Crystal & Space group & Theory & Surface energy σ [J m⁻²] \\
\hline
Co$_{2}$Te$_{3}$O$_{8}$(100) surface & #15 & r2SCAN+rVV10 & 0.68 \\